Relaxed structures from a DFT study of these cases:
- an O vacancy with added H near the interface of amorphous ZrO2 on amorphous Al2O3
- an O vacancy near the interface of amorphous ZrO2 on amorphous Al2O3

They can include metastable forms and reference structures, such as a clean host or a free molecule. Learned potentials proposed many of the starting structures, and made any amorphous part.

A periodic cell (Al52HO157Zr40, charge +3), relaxed in HSE06:
250
Lattice="11 0 0 0 11 0 0 0 23.5601" pbc="T T T"
Al 3.251 7.127 0.041
O 0.667 4.508 0.134
Zr 10.971 6.558 0.127
Zr 4.56 2.283 0.441
Zr 1.062 9.465 0.353
O 9.579 3.081 0.52
O 3.7 5.399 0.512
O 2.254 0.151 0.571
O 7.057 7.226 0.555
Zr 8.078 1.798 0.798
O 10.034 8.288 0.981
Zr 7.984 8.91 0.986
Zr 4.434 9.998 1.023
O 1.575 7.541 1.289
O 4.311 7.754 1.408
O 8.528 10.949 1.429
O 7.387 4.948 1.589
O 0.819 1.947 1.65
O 6.273 9.809 1.69
Zr 5.31 5.793 1.87
O 4.3 1.077 1.998
O 4.955 3.682 2.048
Zr 10.967 3.799 2.136
O 10.177 5.852 2.071
O 0.704 9.804 2.35
O 6.922 1.613 2.599
Zr 2.059 0.6 2.727
O 3.277 9.847 2.68
Zr 10.574 8.085 2.972
O 8.495 8.909 3.047
O 1.578 4.284 3.074
Zr 2.929 7.905 3.194
O 3.886 6.115 3.349
Zr 8.27 5.324 3.351
O 6.632 6.669 3.378
Zr 7.449 10.771 3.361
Zr 5.18 2.387 3.591
O 9.49 3.617 3.587
O 1.18 7.043 3.948
O 3.259 1.66 4.077
O 9.046 0.756 4.168
O 6.964 3.935 4.248
O 0.977 0.753 4.429
O 9.406 6.93 4.367
O 6.081 9.582 4.38
Zr 2.683 4.89 4.547
O 4.434 3.907 4.765
Zr 7.479 7.936 4.808
O 10.89 8.988 4.876
Zr 8.359 2.515 5.028
O 3.439 8.356 5.077
O 6.483 1.53 5.22
Zr 10.385 10.85 5.452
O 8.456 9.68 5.602
O 1.785 3.374 5.691
O 7.535 6.002 5.735
Zr 0.153 7.133 5.816
Zr 2.361 1.409 5.916
Zr 5.859 4.742 6.044
Zr 4.801 9.438 6.018
O 4.18 0.401 6.178
O 1.78 5.865 6.152
O 10.003 1.862 6.303
O 10.336 5.335 6.52
O 4.323 5.958 6.582
O 6.493 8.285 6.551
O 7.877 3.551 6.729
O 1.31 10.88 6.692
Zr 5.794 1.356 7.346
O 5.019 3.277 7.252
Zr 0.866 4.14 7.312
O 1.102 8.075 7.356
Zr 8.503 5.371 7.477
Zr 7.864 9.567 7.52
O 9.951 10.418 7.522
O 7.791 0.734 7.66
Zr 2.985 6.908 7.661
O 9.076 7.572 7.7
O 5.86 10.27 7.796
O 3.75 8.781 7.891
O 1.724 2.322 8
O 6.509 5.328 8.108
Zr 9.516 1.527 8.253
Zr 0.781 9.907 8.302
O 10.233 3.526 8.502
O 1.536 5.562 8.634
O 4.086 0.959 8.716
O 6.274 2.333 9.167
Zr 5.343 4.12 9.155
Zr 4.419 10.047 9.393
O 9 5.595 9.478
O 10.749 0.561 9.647
O 8.438 9.306 9.59
O 3.707 6.535 9.679
Zr 9.588 7.574 9.679
O 2.213 10.498 9.674
Zr 2.666 1.949 9.775
O 3.422 3.8 9.762
O 0.281 8.612 9.909
O 8.842 2.218 10.228
O 5.807 8.286 10.444
O 6.115 10.819 10.366
Zr 9.9 3.982 10.488
Zr 2.058 5.551 10.598
O 1.034 3.721 10.738
Zr 6.267 1.704 11.104
O 6.051 3.881 11.08
O 3.731 9.336 11.246
Zr 7.223 9.385 11.207
O 4.267 1.485 11.288
O 10.814 5.923 11.265
Zr 1.686 9.324 11.355
Zr 9.938 0.823 11.485
O 2.078 7.422 11.572
Zr 4.345 7.382 11.591
O 8.631 7.632 11.555
O 1.882 1.515 11.825
O 7.976 0.455 12.018
O 8.541 4.672 12.075
O 3.493 5.48 12.148
O 0.012 10.207 12.246
O 10.434 2.583 12.288
Al 9.417 6.22 12.255
Al 1.135 2.994 12.374
Al 6.742 4.701 12.419
O 6.176 6.404 12.403
Al 3.342 0.88 12.717
O 6.421 2.168 13.131
O 7.072 8.993 13.273
O 2.261 10.31 13.311
O 4.787 10.95 13.426
Al 7.278 7.247 13.474
O 1.644 4.145 13.592
Al 7.93 1.286 13.726
O 3.997 8.017 13.727
Al 3.001 5.362 13.809
O 9.664 0.459 13.949
O 8.844 6.416 13.904
Al 0.496 10.676 13.928
O 3.501 1.909 14.184
O 6.882 4.537 14.198
Al 3.78 9.782 14.309
Al 5.307 1.458 14.385
O 8.764 2.739 14.471
H 10.612 8.605 14.502
Al 8.644 4.546 14.594
O 4.489 5.495 14.736
O 6.892 0.463 14.925
O 0.855 1.202 14.881
Al 6.716 9.715 14.872
Al 10.163 1.796 15.022
O 0.155 9.203 15.032
O 6.619 7.223 15.13
O 2.05 6.032 15.192
Al 4.806 7.315 15.167
Al 1.127 4.511 15.349
O 10.387 4.477 15.262
Al 5.629 4.398 15.446
O 5.133 9.298 15.562
Al 2.492 1.51 15.741
O 3.225 10.797 15.731
O 5.335 2.672 15.786
O 8.124 9.213 15.891
O 2.067 3.293 16.134
O 8.28 5.343 16.251
Al 8.046 7.366 16.262
O 9.837 7.24 16.53
O 9.565 1.233 16.567
Al 0.043 8.489 16.747
Al 8.942 10.516 16.749
Al 10.064 5.456 16.79
O 4.111 7.217 16.806
Al 2.398 6.349 16.97
Al 4.258 10.275 17.134
O 5.795 4.929 17.166
O 0.757 5.434 17.286
O 1.552 7.904 17.402
Al 5.513 2.28 17.524
O 2.696 1.542 17.615
O 10.332 9.859 17.616
O 7.223 2.925 17.71
Al 7.487 4.754 17.727
O 5.341 0.584 17.781
O 7.184 7.206 17.791
Al 8.534 1.796 17.873
Al 2.503 3.32 17.889
O 7.902 0.143 17.987
O 3.112 5.099 18.047
Al 5.417 7.569 18.007
O 5.326 9.262 18.209
O 9.638 4.51 18.253
O 2.835 10.085 18.254
O 4.389 3.136 18.642
Al 4.781 4.937 18.688
Al 2.057 8.707 18.902
Al 6.539 10.41 18.878
O 1.127 3.464 19.04
Al 2.663 0.567 19.24
Al 0.218 4.958 19.182
Al 10.634 10.458 19.336
O 9.168 2.17 19.419
O 7.601 5.218 19.407
O 5.104 6.556 19.373
O 0.829 0.695 19.522
Al 7.875 7.136 19.524
O 9.58 7.112 19.674
O 7.439 9.023 19.672
O 0.565 9.048 19.758
Al 8.812 3.955 19.908
O 1.053 6.292 20.043
O 2.935 7.98 20.196
O 2.693 2.001 20.344
O 6.587 0.524 20.352
Al 0.933 2.281 20.352
O 5.27 4.443 20.482
O 9.425 10.851 20.528
Al 3.887 3.227 20.594
Al 10.931 7.61 20.567
O 3.689 10.661 20.643
Al 8.198 1.324 20.74
O 10.314 4.298 20.778
Al 2.607 6.341 20.983
O 7.798 3.095 21.113
Al 5.626 6.11 21.19
O 7.091 7.103 21.174
O 2.86 4.543 21.294
Al 7.098 8.843 21.375
Al 3.862 8.941 21.386
Al 5.137 0.357 21.464
O 4.95 2.28 21.651
O 5.525 9.447 21.792
Al 6.301 3.492 21.863
O 4.223 6.971 21.929
O 0.397 2.379 22.063
O 0.047 8.079 22.275
Al 9.484 10.639 22.274
O 8.429 1.024 22.495
Al 10.315 3.839 22.565
O 6.332 5.109 22.589
O 1.871 6.351 22.64
O 8.318 9.338 22.553
O 9.35 5.494 22.936
O 3.026 8.937 23.049
O 0.009 10.947 23.048
Al 2.421 4.552 23.088
O 4.949 0.407 23.233
O 2.694 2.783 23.411
Al 1.209 1.527 23.478
O 6.51 2.708 23.519
Al 7.696 5.693 23.536

A periodic cell (Al52HO157Zr40, charge +3), relaxed in HSE06:
250
Lattice="11 0 0 0 11 0 0 0 23.5601" pbc="T T T"
O 0.677 4.505 0.121
Zr 10.973 6.544 0.154
Zr 1.057 9.46 0.334
Zr 4.559 2.277 0.439
O 2.26 0.137 0.53
O 9.58 3.068 0.514
O 3.778 5.366 0.474
O 6.987 7.19 0.565
Zr 8.061 1.796 0.786
O 9.922 8.219 0.98
Zr 7.933 8.881 0.982
Zr 4.398 10.007 1.007
O 1.373 7.587 1.433
O 4.278 7.727 1.405
O 8.475 10.936 1.407
O 0.819 1.93 1.625
O 7.389 4.928 1.581
O 6.221 9.789 1.699
Zr 5.337 5.771 1.887
O 4.268 1.063 1.992
O 4.954 3.672 2.061
Zr 10.946 3.771 2.128
O 10.151 5.773 2.074
O 0.604 9.887 2.3
O 6.89 1.615 2.582
O 3.202 9.819 2.644
Zr 2.034 0.599 2.708
Zr 10.602 8.107 2.931
O 1.579 4.26 3.041
O 8.464 8.919 3.043
Zr 2.92 7.869 3.182
Zr 8.292 5.312 3.336
O 3.882 6.092 3.349
Zr 7.419 10.77 3.335
O 6.641 6.651 3.381
Zr 5.168 2.395 3.604
O 9.483 3.586 3.592
O 1.186 6.995 3.967
O 3.246 1.674 4.07
O 9.017 0.74 4.17
O 6.959 3.936 4.254
O 9.409 6.932 4.342
O 0.967 0.757 4.422
O 6.077 9.586 4.387
Zr 2.643 4.879 4.528
O 4.42 3.934 4.785
Zr 7.485 7.936 4.796
O 10.918 8.988 4.843
Zr 8.346 2.508 5.036
O 3.442 8.336 5.056
O 6.47 1.527 5.214
Zr 10.373 10.841 5.436
O 8.476 9.642 5.612
O 1.751 3.368 5.673
O 7.53 6.01 5.756
Zr 0.145 7.123 5.786
Zr 2.358 1.411 5.902
Zr 4.787 9.419 6.014
Zr 5.855 4.756 6.059
O 4.177 0.388 6.162
O 1.785 5.856 6.174
O 9.993 1.838 6.307
O 10.332 5.327 6.502
O 6.478 8.279 6.541
O 7.871 3.557 6.728
O 4.336 5.956 6.74
O 1.323 10.87 6.675
O 5.049 3.257 7.24
Zr 5.793 1.33 7.326
Zr 0.854 4.13 7.309
O 1.054 8.066 7.355
Zr 8.513 5.373 7.48
Zr 7.853 9.543 7.514
O 9.963 10.4 7.515
O 7.789 0.706 7.633
Zr 2.928 6.917 7.708
O 9.048 7.581 7.688
O 5.843 10.252 7.803
O 3.696 8.803 7.889
O 1.74 2.33 7.993
O 6.547 5.309 8.164
Zr 9.508 1.494 8.263
Zr 0.79 9.918 8.279
O 10.228 3.492 8.492
O 4.088 0.981 8.701
O 1.498 5.534 8.668
Zr 5.385 4.058 9.144
O 6.301 2.28 9.164
Zr 4.396 10.072 9.38
O 9.12 5.625 9.457
Zr 9.623 7.606 9.642
O 8.445 9.309 9.58
O 10.718 0.516 9.667
O 2.206 10.579 9.659
Zr 2.666 1.992 9.783
O 3.445 3.869 9.76
O 3.473 6.729 9.811
O 0.368 8.594 9.927
O 8.835 2.206 10.229
O 6.09 10.776 10.386
Zr 9.917 3.951 10.484
O 5.825 8.239 10.486
Zr 2.008 5.5 10.636
O 1.083 3.632 10.715
Zr 6.269 1.669 11.111
O 6.039 3.85 11.082
O 3.679 9.293 11.204
Zr 7.243 9.36 11.218
O 4.257 1.493 11.262
O 10.897 5.814 11.349
Zr 1.648 9.5 11.341
Zr 9.902 0.83 11.527
O 8.708 7.625 11.509
Zr 4.38 7.394 11.646
O 1.881 1.476 11.805
O 1.901 7.499 11.901
O 7.943 0.431 12.011
O 8.532 4.675 11.971
O 3.443 5.526 12.169
Al 9.439 6.196 12.235
O 10.421 2.613 12.27
O 0.021 10.264 12.265
Al 1.132 2.939 12.403
Al 6.766 4.676 12.402
O 6.188 6.383 12.407
Al 3.352 0.891 12.711
H 1.691 7.351 12.831
O 6.425 2.176 13.123
O 7.088 8.951 13.275
O 2.29 10.325 13.298
O 4.799 10.961 13.388
Al 7.284 7.203 13.51
O 1.646 4.109 13.594
Al 7.922 1.298 13.743
O 4.028 8.031 13.709
Al 3.042 5.237 13.841
O 9.633 0.522 13.894
O 8.839 6.349 13.873
Al 0.481 10.622 14.013
O 3.524 1.95 14.146
O 6.902 4.536 14.182
Al 3.798 9.805 14.3
Al 5.31 1.454 14.381
O 8.745 2.756 14.484
Al 8.652 4.551 14.626
O 4.528 5.481 14.724
O 0.87 1.285 14.795
O 6.873 0.457 14.909
Al 6.739 9.706 14.875
Al 10.172 1.825 14.992
O 2.089 6.03 15.152
O 6.635 7.21 15.157
Al 4.82 7.317 15.162
O 0.213 9.386 15.155
O 10.392 4.457 15.268
Al 5.667 4.391 15.445
Al 1.127 4.534 15.393
O 5.139 9.29 15.539
Al 2.493 1.542 15.713
O 3.298 10.867 15.709
O 5.359 2.669 15.778
O 8.118 9.22 15.91
O 2.143 3.328 16.111
O 8.29 5.339 16.26
Al 8.084 7.398 16.282
O 9.611 1.225 16.543
O 9.855 7.242 16.551
Al 0.079 8.536 16.629
Al 9.028 10.49 16.74
Al 10.078 5.476 16.791
O 4.127 7.211 16.795
Al 2.409 6.363 16.955
Al 4.271 10.294 17.13
O 5.802 4.923 17.163
O 0.791 5.402 17.214
O 1.543 7.882 17.41
Al 5.539 2.29 17.518
O 2.654 1.546 17.602
O 7.252 2.936 17.707
Al 7.49 4.78 17.737
O 10.321 9.799 17.694
O 5.354 0.596 17.785
Al 8.562 1.789 17.842
O 7.206 7.189 17.799
O 7.929 0.144 17.946
Al 2.51 3.329 17.882
Al 5.438 7.571 17.993
O 3.108 5.12 18.061
O 5.349 9.267 18.181
O 2.845 10.081 18.24
O 9.663 4.551 18.272
O 4.379 3.135 18.613
Al 4.774 4.937 18.671
Al 6.567 10.42 18.843
Al 2.049 8.703 18.885
O 1.129 3.477 19.036
Al 2.64 0.572 19.213
Al 0.212 4.959 19.219
O 9.188 2.167 19.399
O 7.607 5.22 19.425
O 5.129 6.551 19.353
Al 10.634 10.431 19.353
O 0.816 0.691 19.518
Al 7.903 7.153 19.525
O 9.597 7.117 19.726
O 7.456 9.033 19.651
O 0.607 9.062 19.825
Al 8.815 3.944 19.898
O 1.053 6.284 20.08
O 2.948 7.971 20.179
O 6.596 0.518 20.335
O 2.683 2.004 20.327
Al 0.919 2.276 20.335
O 5.26 4.43 20.455
O 9.423 10.846 20.544
Al 3.875 3.227 20.584
Al 10.951 7.623 20.599
O 3.678 10.674 20.634
Al 8.209 1.314 20.718
O 10.311 4.284 20.784
Al 2.618 6.34 20.983
O 7.793 3.074 21.086
Al 5.676 6.092 21.133
O 7.106 7.124 21.164
O 2.856 4.545 21.302
Al 7.095 8.863 21.349
Al 3.855 8.97 21.347
Al 5.139 0.363 21.444
O 4.943 2.275 21.636
Al 6.302 3.477 21.837
O 5.517 9.454 21.765
O 4.274 6.95 21.879
O 0.396 2.37 22.054
O 0.077 8.078 22.317
Al 9.46 10.638 22.289
O 8.413 1.029 22.488
O 6.374 5.097 22.531
Al 10.319 3.833 22.563
O 8.291 9.337 22.559
O 1.932 6.379 22.697
O 9.353 5.49 22.943
O 3.051 8.904 23.04
Al 2.437 4.55 23.094
O 10.993 10.937 23.052
O 4.957 0.407 23.223
O 2.697 2.778 23.409
Al 1.212 1.517 23.455
O 6.5 2.716 23.507
Al 7.693 5.685 23.525
Al 3.423 7.091 23.497

A periodic cell (Al52HO157Zr40, net moment 1 μB), relaxed in HSE06:
250
Lattice="11 0 0 0 11 0 0 0 23.5601" pbc="T T T"
Al 3.27 7.128 0.101
O 0.701 4.501 0.159
Zr 0.012 6.548 0.178
Zr 4.621 2.219 0.426
Zr 1.1 9.459 0.396
O 9.601 3.075 0.532
O 7.107 7.261 0.478
O 2.289 0.141 0.583
O 3.723 5.405 0.563
Zr 8.119 1.772 0.817
O 10.084 8.274 1.057
Zr 8.028 8.911 1.061
Zr 4.473 9.968 1.064
O 1.65 7.551 1.27
O 4.364 7.751 1.442
O 8.578 10.928 1.405
O 7.404 4.997 1.597
O 0.856 1.949 1.673
O 6.303 9.803 1.753
Zr 5.324 5.757 1.902
O 4.33 1.042 1.991
O 4.982 3.639 2.002
O 10.213 5.846 2.107
Zr 10.996 3.808 2.172
O 0.734 9.819 2.379
O 6.939 1.594 2.562
O 3.297 9.841 2.705
Zr 2.07 0.584 2.757
O 1.586 4.318 3.116
Zr 10.628 8.071 3.063
O 8.484 8.939 3.108
Zr 2.975 7.908 3.269
Zr 8.277 5.348 3.395
O 3.92 6.11 3.382
O 6.64 6.705 3.369
Zr 7.424 10.779 3.451
Zr 5.182 2.353 3.585
O 9.476 3.611 3.565
O 1.234 7.111 3.916
O 9.072 0.752 4.149
O 3.293 1.568 4.11
O 6.942 3.925 4.197
O 0.969 0.748 4.444
O 9.386 6.958 4.376
O 6.046 9.574 4.443
Zr 2.689 4.943 4.624
O 4.424 3.873 4.704
Zr 7.458 7.955 4.855
Zr 8.346 2.5 4.997
O 10.863 8.97 4.963
O 6.498 1.437 5.106
O 3.47 8.374 5.158
Zr 10.384 10.853 5.495
O 8.435 9.725 5.605
O 1.827 3.387 5.683
O 7.534 5.987 5.671
Zr 2.324 1.398 5.955
Zr 5.862 4.733 5.972
Zr 10.934 7.154 6.049
O 1.633 5.917 6.136
Zr 4.791 9.481 6.135
O 4.13 0.443 6.324
O 9.988 1.927 6.259
O 10.244 5.176 6.294
O 4.184 5.888 6.429
O 6.519 8.341 6.633
O 7.728 3.5 6.667
O 1.255 10.881 6.738
O 4.907 3.306 7.209
Zr 0.772 4.15 7.243
O 1.145 8.106 7.402
Zr 5.746 1.465 7.502
Zr 8.526 5.27 7.497
Zr 7.812 9.743 7.548
O 9.902 10.466 7.55
Zr 2.93 6.916 7.604
O 9.418 7.307 7.61
O 7.772 0.846 7.682
O 1.573 2.317 7.934
O 6.457 5.345 7.938
O 3.795 8.742 7.942
O 5.832 10.379 7.883
Zr 9.567 1.617 8.251
O 10.04 3.731 8.409
Zr 0.724 9.883 8.413
O 1.566 5.512 8.53
O 4.072 1.075 8.941
Zr 5.137 4.332 9.037
O 6.211 2.523 9.216
O 10.969 0.699 9.519
O 8.621 5.585 9.521
O 4.051 6.141 9.467
O 8.344 9.241 9.45
Zr 4.37 10.067 9.509
O 3.265 3.671 9.724
O 2.223 10.455 9.726
Zr 2.3 1.834 9.788
Zr 9.468 7.455 9.889
O 0.053 8.694 9.945
O 8.956 2.189 10.107
O 5.739 8.525 10.211
Zr 2.188 5.365 10.464
O 2.276 7.433 10.534
O 5.926 0.024 10.598
O 0.887 3.74 10.637
Zr 9.611 4.067 10.59
Zr 5.611 1.934 11.065
O 5.597 4.088 11.065
O 10.623 6.052 11.072
Zr 4.338 7.419 11.245
Zr 7.269 9.603 11.163
O 3.746 9.356 11.406
Zr 10.192 0.859 11.456
O 3.713 1.653 11.483
Zr 1.608 9.155 11.461
O 8.448 7.844 11.583
O 1.307 1.441 11.736
O 8.257 0.316 11.926
O 8.246 4.479 12.101
O 10.189 2.746 12.228
Al 6.528 4.878 12.264
O 3.211 5.812 12.291
O 6.122 6.595 12.262
O 10.947 10.129 12.315
Al 0.882 3.21 12.356
Al 10.661 6.255 12.836
Al 2.734 1.237 12.925
O 6.465 2.078 12.902
Al 7.538 7.364 13.111
H 0.671 7.561 13.061
O 0.621 4.809 13.239
O 6.972 9.113 13.155
O 2.114 10.468 13.425
Al 8.113 1.329 13.489
O 2.182 2.91 13.554
O 9.041 6.301 13.691
O 4.223 0.66 13.859
O 9.823 0.759 13.859
Al 3.058 6.389 13.932
O 6.635 4.602 14.021
Al 8.407 4.547 14.116
O 3.604 8.115 14.119
Al 0.311 10.676 14.065
Al 5.632 1.528 14.388
O 8.648 2.821 14.429
Al 3.584 10.005 14.431
O 7.035 0.466 14.704
O 4.516 5.852 14.773
Al 6.877 9.699 14.824
Al 1.489 4.051 14.855
O 6.804 7.347 14.923
O 0.846 1.181 15.099
Al 10.207 2.108 15.093
O 2.01 5.784 15.246
Al 4.986 7.581 15.238
Al 5.515 4.576 15.354
O 5.195 9.495 15.409
O 10.816 9.63 15.403
O 10.81 3.813 15.511
O 5.264 2.806 15.572
O 8.23 9.186 15.842
O 8.413 5.189 15.981
O 3.05 10.741 15.969
Al 8.207 7.314 16.102
Al 2.182 1.296 16.236
O 2.373 3.155 16.178
O 9.977 7.069 16.384
O 9.614 1.214 16.505
Al 10.211 5.165 16.617
Al 9.323 10.417 16.555
Al 0.051 8.448 16.692
O 4.358 7.401 16.875
Al 2.222 6.211 17.008
O 5.873 4.869 17.1
Al 4.335 10.289 17.2
Al 5.5 2.396 17.348
O 1.62 7.89 17.343
O 5.265 0.731 17.438
Al 7.654 4.64 17.54
O 0.688 5.477 17.537
O 7.241 2.832 17.565
O 7.366 7.149 17.693
Al 8.505 1.644 17.772
O 10.354 9.692 17.821
O 8.027 10.964 17.837
O 2.458 1.51 17.944
Al 2.519 3.35 17.97
Al 5.633 7.629 18.037
O 9.556 4.351 18.119
O 3.179 5.158 18.062
O 5.556 9.355 18.212
O 2.968 10.045 18.412
O 4.383 3.15 18.588
Al 4.883 4.966 18.644
Al 2.125 8.629 18.887
Al 6.91 10.212 18.927
O 1.142 3.528 19.14
Al 0.125 5.033 19.233
O 9.121 2.043 19.343
O 7.606 5.1 19.277
O 5.297 6.569 19.373
Al 10.679 10.359 19.436
Al 2.658 0.482 19.461
Al 8.01 6.928 19.476
O 9.742 6.806 19.668
O 7.664 8.812 19.718
O 0.836 0.615 19.762
Al 8.793 3.816 19.798
O 0.663 8.958 19.84
O 1.126 6.217 20.168
O 3.031 7.904 20.185
O 6.679 0.404 20.289
Al 0.968 2.295 20.4
O 2.721 1.986 20.472
O 5.311 4.418 20.455
Al 3.945 3.201 20.597
Al 0.005 7.522 20.613
O 9.429 10.768 20.58
Al 8.239 1.261 20.726
O 10.238 4.213 20.753
O 3.72 10.617 20.771
Al 2.682 6.297 21.029
O 7.798 3.018 21.056
Al 5.695 6.062 21.186
O 7.25 6.931 21.185
O 2.959 4.513 21.363
Al 7.227 8.666 21.425
Al 3.94 8.863 21.402
Al 5.247 0.261 21.453
O 5.033 2.208 21.608
O 5.642 9.345 21.691
Al 6.349 3.442 21.855
O 4.302 6.936 21.95
O 0.427 2.4 22.112
O 0.038 8.034 22.312
Al 9.499 10.616 22.332
O 8.446 1.006 22.494
Al 10.32 3.839 22.573
O 6.357 5.051 22.598
O 8.373 9.289 22.602
O 1.928 6.337 22.675
O 9.391 5.482 22.959
Al 2.468 4.537 23.132
O 3.099 8.917 23.063
O 0.037 10.932 23.077
O 5.061 0.325 23.229
O 2.75 2.767 23.449
Al 1.248 1.531 23.505
O 6.556 2.675 23.509
Al 7.718 5.7 23.521
